According to DFT (r2SCAN), an In atom (bonded to 5 O; 3.83 Å from the defect) at an O vacancy (charge +2; the missing O was bonded to 2 In and 1 Ga; nearest metals Ga at 2.1 Å, In at 2.3 Å, In at 2.4 Å, In at 3.4 Å and In at 3.6 Å) in amorphous indium gallium oxide with an atomic In:Ga ratio of 2:1 (remark: not checked against measurements; a learned potential made the glass; without the cell's charged background, about 0.2 eV higher per unit of positive charge; with the core hole its sign may differ) has an initial-state In 1s binding-energy shift (relative to its element's mean in the defect-free film) of -0.38 eV and an initial-state In 1s binding-energy shift (relative to the same atom without the defect) of -0.01 eV.